Computed values

With r²SCAN+rVV10, we obtain for ZnCl2 adsorbed on hydroxylated α-Al2O3(0001), with 15.3 bridging OH per nm² (coverage 0.73 per nm², intact) a shortest bond from adsorbate Zn to surface O of 2.06 Å, a minimum H-bond length, surface O-H···Cl (H···acceptor distance) of 2.06 Å and a largest adsorption-induced change in Zn-Cl bond length of 0.139 Å.